DFT results

Q: What does PET-OMat-S (machine-learned potential) give for BeHg2Te3 (space group P3m1, #156)?
A: The Voigt–Reuss–Hill shear modulus is 15.53 GPa, the modulus of elasticity (Hill average) is 41.04 GPa, the elastic stiffness coefficient c11 is 56.32 GPa, the elastic stiffness coefficient c12 is 26.51 GPa, the elastic stiffness coefficient c13 is 26.17 GPa and the elastic stiffness coefficient c33 is 77.98 GPa.

Task: estimate the HSE06 result for AgAuS4 (space group P2/c, #13).
Answer: mean bond length at the Ag site for 4-fold coordination 2.627 Å

Q: What does r²SCAN give for the (100) surface of LaIrPtSi2 (space group P4/nmm) (8.4 Å film)?
A: The electronic DOS in a window of about ±0.2 eV centered on the Fermi energy is 0.565 states/eV per atom.

Q: What does GGA-PBEsol give for the (001) surface of Bi3Te2Se2 (space group C2/m) (14.8 Å film)?
A: The electronic DOS in a window of about ±0.2 eV centered on the Fermi energy is 0.433 states/eV per atom.

Task: estimate the r²SCAN result for a neutral Bi-on-Ge antisite in Y4GeBi2Te (space group P2/m) (32-atom cell).
Answer: mean radial displacement of the defect's first coordination shell (positive outward) 0.159 Å and largest displacement of a host atom 0.161 Å

Task: estimate the HSE03 result for the (100) Ge2NiTi surface (space group P4/nmm, #129) (thickness t = 7.4 Å) (remark: doubtful: it includes the strain energy of another functional's geometry).
Answer: γ_surf 1.74 J m-2

Task: estimate the r²SCAN result for Li2InAlSe4 (space group I-42m).
Answer: cell length a 5.692 Å and c 12.07 Å

Task: estimate the DD-r2SCANH result for Ba3S5Si (space group P-43m, #215).
Answer: calculated VBM–CBM gap 4.67 eV